* Ru4Co, (0001) film, about 11 Å thick ({111} on the underlying cubic axes), with Ir for the outermost Ru: hybrid DFT (HSE06) (remark: doubtful) work function Φ 5.27 eV
* As$_{2}$O$_{3}$, neutral point defect V$_\text{O}$ (site 2 of 3) in a sheet, 20-atom simulation cell: r2SCAN+rVV10 valence band maximum below the vacuum level 5.40 eV
* Mg$_{3}$MnN$_{3}$ (magnesium manganese nitride) in Cmcm, point defect C$_\text{N}$ (6-fold site), substituted fraction x = 1/12: r2SCAN+rVV10 total spin magnetic moment of the cell 1 μ_B, maximum spin magnetic moment on a single atom 1.708 μ_B
* ZrRhCuSi$_{2}$ (zirconium rhodium copper silicide) in I$\bar{4}$m2, (100) surface plane, t$_{film}$ = 3.7 Å: HISS work function Φ 4.27 eV